SrYO4 (C2/m) was studied in SevenNet-l3i5 (machine-learned potential), where its cell volume per atom equals 15.3 Å³ per atom.
Within PBEsol, the Al6NiRu3(010) surface (Amm2) (film thickness 8.6 Å) is found to have a density of states within about 0.2 eV of the Fermi energy of 0.505 states/eV per atom.
The (11-20) surface of BaSrNCl (R3m) (7.9 Å film) was studied in PBEsol, where its conduction band minimum below the vacuum level equals 1.33 eV.
A substitutional N impurity at the O site (NO) (2-fold site) in CuSO3 (C2/m) (1 out of 18) was studied in r2SCAN+D4, where its total magnetization of the cell equals 1 Bohr magnetons and its maximum local spin moment equals 0.622 Bohr magnetons.
The neutral N vacancy (Vac_{N}) in VTiN (P3m1) (27-atom supercell, referenced to the pure elements) was studied in SevenNet-0 (machine-learned potential), where its formation enthalpy equals 3.87 eV.
Sn3AuPt4Ca2 (P-4m2) was studied in PBEsol, where its density of states within about 0.4 eV of the Fermi energy equals 0.416 states/eV per atom.
An ultrathin sheet of NbTe3 (Cmcm) (layer number N = 1) was studied in mBEEF, where its density of states within about 0.2 eV of the Fermi energy equals 0.467 states/eV per atom.
Within TASK, GaAlS3 (Cmc21) is found to have a hole effective mass (harmonic mean over directions) of 1.378 m0.
Within MACE-MPA-0 (machine-learned potential), Ga8As3PSb4 (R-3m) is found to have a formation energy per atom of -0.01 eV per atom.
Within LDA, Bi4CdMg3Na2Rb2 (Fmm2) (remark: doubtful: it includes the strain energy of another functional's geometry) is found to have a formation energy per atom of -0.42 eV per atom.
Within HSE06, the Mg2BaO3(100) surface (Immm) (film thickness 8.9 Å) is found to have a computed band gap of 3.57 eV.
Within r2SCAN, a (10-10) film of Sc3Ga (about 11 Å thick, with Fe for the outermost Sc) is found to have a magnetic moment per atom of 0.77 μB/atom.
A substitutional Sb impurity at the Ge site (SbGe) in SnNi5Ge (P4/mmm) (1 out of 4) was studied in HISS, where its density of states within about 0.4 eV of the Fermi energy equals 0.190 states/eV per atom.
Within OFR2, neutral O in an interstitial position (O_{i}) in AuMg7 (Fm-3m) (64-atom supercell, Au-rich conditions) (remark: doubtful: it includes the strain energy of another functional's geometry) is found to have a formation enthalpy of -4.66 eV.
the Pd2PtLa2(010) surface (Immm) (film thickness 13.3 Å) was studied in HSE06, where its vacuum work function equals 3.30 eV.
InPt2Ba (P6_3/mmc) was studied in r2SCAN, where its cell volume per atom equals 26.0 Å³ per atom.
In2Nb3Hf (P1) was studied in MACE-MPA-0 (machine-learned potential), where its formation energy per atom equals 0.00 eV per atom.
The (010) surface of B3PAsSb (Cm) (3.4 Å film) was studied in PBEsol+D3(BJ), where its IP equals 5.18 eV.
A neutral Mg-on-In antisite in MgCu2In (P63/mmc) (32-atom cell) was studied in HSE06, where its density of states within about 0.4 eV of the Fermi energy equals 0.265 states/eV per atom.
Ga substituting for Pt (next to 5 Se and 1 Te) in Ti2Pt2Se7Te (Pm) (1 in 4) was studied in rVV10, where its substitutional energy equals 0.25 eV.
Within r2SCAN+D3(BJ), an ultrathin sheet of VSe2H (R3m) (layer number N = 1) is found to have a formation energy per atom of -0.54 eV per atom.
Within r2SCAN, a substitutional S impurity at the Se site (SSe) (6-fold site) in ZrCuCsSe3 (Cmcm) (1 out of 18) is found to have a substitutional energy of -0.32 eV.
Within PBEsol, PtLiNa3O4 (Cm) (remark: doubtful: a missing or small moment may come from starting with too little spin, or none) is found to have a density of states within about 0.4 eV of the Fermi energy of 0.745 states/eV per atom.
Within r2SCAN, the neutral Si vacancy (VSi) (next to 3 C) in Si4C3Ge (Pmn2_1) (32-atom supercell, referenced to the pure elements) is found to have a formation enthalpy of 1.02 eV.
Within r2SCAN+D3(BJ)-ATM, a neutral Sb vacancy (site 2 of 5) in Sb10Se3 (R-3m) (52-atom cell) is found to have a density of states within about 0.4 eV of the Fermi energy of 0.217 states/eV per atom.
Mo2V (P2_1/m) was studied in PBEsol, where its density of states within about 0.2 eV of the Fermi energy equals 0.608 states/eV per atom, its shear modulus (VRH average) equals 104.7 GPa, its Young's modulus (Voigt–Reuss–Hill average) equals 276.4 GPa, its ν (Hill average) equals 0.319, its speed of sound (longitudinal, polycrystalline) equals 6.527 km s⁻¹ and its aggregate shear-wave velocity VS equals 3.363 km s⁻¹.
Within HSE06, the neutral Zn vacancy (VZn) in ZnCu4Zr (F-43m) (24-atom supercell, referenced to the pure elements) (remark: doubtful: it includes the strain energy of another functional's geometry) is found to have a formation enthalpy of 2.17 eV.
Bi substituting for Zn (site 2 of 2) in Mg5Zn3Se8 (Cmm2) (1 in 6) was studied in r2SCAN, where its total magnetization of the cell equals 1.001 Bohr magnetons and its maximum local spin moment equals 0.313 Bohr magnetons.
A substitutional Cl impurity at the N site (ClN) in Rh2LaB2N (I4/mmm) (1 out of 5) was studied in HISS, where its density of states within about 0.4 eV of the Fermi energy equals 0.161 states/eV per atom.
Within HSE06, a substitutional Ni impurity at the Rh site (NiRh) (next to 5 Rh and 7 Ru) in Rh7Ru5 (P2/m) (1 out of 14) is found to have a density of states within about 0.4 eV of the Fermi energy of 0.739 states/eV per atom.
Within r2SCAN, a slab model of the (100) surface of BiAu2Pd2 (ca. 14 Å thick, in the ordered crystal's own setting, outermost Au sites occupied by Cu) is found to have a density of states within about 0.2 eV of the Fermi energy of 0.419 states/eV per atom.
Within r2SCAN+D3(BJ)-ATM, a substitutional Zn impurity at the Ag site (ZnAg) in Ag2GeSTe2 (Cm) (1 out of 12) (remark: doubtful: it includes the strain energy of another functional's geometry) is found to have a substitutional energy of -0.76 eV.